HSE06 run on Zn2Hg2STe3 [P3m1] finished: calculated lowest direct bandgap = 0.307 eV, hole conductivity effective mass (directional harmonic mean) = 0.140 m_e
PBEsol run on GaMg6Ba2Si2 [Cm] finished: volume per atom = 25.7 Å3/atom
LDA run on Ca2HfS4 [Pbam] (remark: doubtful: it includes the strain energy of another functional's geometry) finished: E_form = -2.15 eV atom⁻¹
SevenNet-l3i5 (machine-learned potential) run on CrS2 [Fd-3m] (remark: doubtful: it includes the strain energy of another functional's geometry) finished: E_form = -0.54 eV atom⁻¹
PBEsol run on CrFrF6 [R-3m], spin-polarized, FM (remark: doubtful: the average over energy may be far from the value at the Fermi level itself, and can even change the other way) finished: mean density of states in a window of roughly ±0.4 eV centred on E_F = 0.521 states/eV per atom
r2SCAN run on BaZnIn [C2/m] finished: E_form = -0.41 eV atom⁻¹
PBEsol run on TiSrN2O8 [C2/c], -1.2% biaxial strain parallel to (100) (remark: doubtful) finished: electron band mass = 3.34 m_e
LDA run on Ta2WNbSe8 [P-6m2] finished: calculated E_gap = 0.00 eV
PBEsol run on Au2Li2SeS [C2/m], +0.5% biaxial strain parallel to (010) finished: calculated lowest direct bandgap = 1.442 eV
HSE06 run on Tl5Ir2 [C2/c] finished: calculated E_gap = 0.00 eV
PBEsol+DMFT run on MnLaSiN [P4/nmm], uniaxially strained by -1.2% along [001] finished: largest persistent d-electron local moment in the paramagnet = 1.545 μB, maximum equal-time d-shell moment = 2.390 μB
optPBE-vdW run on IrAg2BaF8 [P2/m] (remark: doubtful: it includes the strain energy of another functional's geometry) finished: E_form = -2.06 eV atom⁻¹